a-InZnO (In:Zn = 1:5), O atom (bonded to 4 Zn; 3.14 Å from the defect) at an O vacancy (charge +2; the missing O was bonded to 2 In and 2 Zn; nearest metals In at 2.4 Å, In at 2.5 Å, Zn at 2.6 Å, Zn at 2.6 Å and Zn at 3.4 Å) | LAK on r2SCAN geometries (remark: such values missed their lab check; a learned potential made the glass) | quadrupole coupling C_Q of ¹⁷O -2.23 MHz
amorphous In-Ga-Zn-O (In:Ga:Zn = 3:1:2), O atom (bonded to 2 In and 1 Ga; 3.22 Å from the defect) at an O vacancy holding one H (charge +1; as H on metal; the missing O was bonded to 1 In and 2 Zn; nearest metals Zn at 1.9 Å, Zn at 2.0 Å, In at 2.1 Å, In at 3.3 Å and Ga at 3.4 Å) | HSE06 on r2SCAN geometries (remark: such values missed their lab check; a learned potential made the glass) | quadrupole coupling C_Q of ¹⁷O 5.07 MHz
amorphous In-Ga-Zn-O (In:Ga:Zn = 2:3:1), O atom (bonded to 2 In and 1 Ga; to 1 In, 1 Ga and 1 Zn without the defect; 3.46 Å from the defect) at interstitial H (charge +1; as a hydroxyl; nearest metals Zn at 2.5 Å, Ga at 2.6 Å, In at 2.6 Å, In at 2.7 Å and In at 2.7 Å) | HSE06 on r2SCAN geometries (remark: such values missed their lab check; a learned potential made the glass) | quadrupole coupling C_Q of ¹⁷O 3.33 MHz
amorphous In-Ga-Zn-O (In:Ga:Zn = 1:1:4), O atom (bonded to 4 Zn; 3.11 Å from the defect) at interstitial H (charge -1; as H on metal; nearest metals Zn at 1.6 Å, Zn at 1.8 Å, Zn at 2.7 Å, Zn at 3.0 Å and Ga at 3.1 Å) | DFT (r2SCAN) (remark: such values missed their lab check; a learned potential made the glass; usually not the lowest form at this charge) | quadrupole coupling C_Q of ¹⁷O -2.77 MHz | field-gradient asymmetry η 0.49
amorphous In-Ga-Zn-O (In:Ga:Zn = 1:4:1), O atom (bonded to 1 In and 2 Ga; 3.18 Å from the defect) at an O vacancy (charge +2; the missing O was bonded to 3 In and 1 Ga; nearest metals In at 2.4 Å, In at 2.5 Å, In at 2.5 Å, Ga at 2.5 Å and Ga at 3.2 Å) | DFT (r2SCAN) (remark: such values missed their lab check; a learned potential made the glass; includes a lasting rearrangement of the glass) | quadrupole coupling C_Q of ¹⁷O 3.75 MHz | field-gradient asymmetry η 0.88
amorphous In-Ga-Zn-O (In:Ga:Zn = 2:1:1), O atom (bonded to 4 In; 3.28 Å from the defect) at interstitial H (charge -1; as a hydroxyl; nearest metals In at 2.4 Å, Ga at 2.5 Å, In at 2.8 Å, In at 2.8 Å and In at 3.2 Å) | HSE06 on r2SCAN geometries (remark: such values missed their lab check; a learned potential made the glass; it may ionize in a larger cell; metals trap two of the electrons, and in HSE06 such forms are almost never as stable as charge +1; includes a lasting rearrangement of the glass) | quadrupole coupling C_Q of ¹⁷O -3.12 MHz
a-InGaO (In:Ga = 1:1), O atom (bonded to 2 In and 2 Ga; to 1 In and 2 Ga without the defect; 2.81 Å from the defect) at an O vacancy (charge +2; the missing O was bonded to 1 In and 2 Ga; nearest metals Ga at 1.8 Å, Ga at 2.3 Å, In at 2.5 Å, In at 3.1 Å and In at 3.4 Å) | HSE06 on r2SCAN geometries (remark: such values missed their lab check; a learned potential made the glass) | quadrupole coupling C_Q of ¹⁷O -2.43 MHz
amorphous form of Ga2O3, O atom (bonded to 3 Ga; 3.54 Å from the defect) at interstitial H (charge +1; as a hydroxyl; nearest metals Ga at 2.3 Å, Ga at 2.4 Å, Ga at 2.4 Å, Ga at 2.5 Å and Ga at 2.9 Å) | LAK on r2SCAN geometries (remark: such values missed their lab check; a learned potential made the glass) | quadrupole coupling C_Q of ¹⁷O 6.04 MHz